Co8Cu (I4/mmm) by r²SCAN -> modulus of elasticity in shear 92 GPa, Young's modulus of elasticity 240 GPa
Na2GeSe3 (P21/c) by the study of doping limits (r2SCAN+rVV10, against HSE06's band edges) -> CBM energy minus n-type Fermi-level pinning energy 0.82 eV, p-type doping limit above the VBM 0.33 eV
Sr24InSb8O3(BO3)7 (P-6m2) by r2SCANh -> atomic volume 21.6 A^3/atom
Th2Zr3Si4 (P21/c), (110) surface plane by RPBE (remark: on the ThSi2 side of (110), nearest to Th) -> RPBE activation energy for N2 dissociation from the gas phase 0.03 eV